Crystal	Symmetry	System	Method	ΔE vs. the undeformed cell [meV per atom]	Shear stress τ [GPa]
KN3	R-3m	+2.25% shear strain between [1-100] and [11-20]	PET-OMat-S+D3(BJ) (machine-learned potential)	0.195	0.141